First-principles data

With r2SCAN+rVV10, we obtain for MgCdGe2As4 (I-4) a density of 4.90 g/cm³, an energy above competing phases of 6 meV/atom and a cohesive energy of 3.18 eV/atom.